With transition-state theory on ωB97M-V//r2SCAN+rVV10, we obtain for triethylaluminium adsorbed on a full inhibitor layer of (dimethylamino)trimethylsilane (bound by SiMe3(NMe2) + H* → SiC3H9* + C2H7N; 0.7 per nm²) on methylated a-SiO₂ (SiOCH model) with 2.8 Si-CH₃ and 1.4 OH per nm² (1.45 nm² of surface per supercell) (remark: not checked against measurements; one patch of a glass that a learned potential made; the slab may have a lower form; with estimated vibrations) an Arrhenius E_des for intact molecular desorption at 250 °C of 0.86 eV, a log10 of the rate constant for non-dissociative desorption in s⁻¹ at 150 °C of 9.2, a log10 of the rate constant for non-dissociative desorption in s⁻¹ at 250 °C of 11.2 and a log10 of the rate constant for non-dissociative desorption in s⁻¹ at 350 °C of 12.5.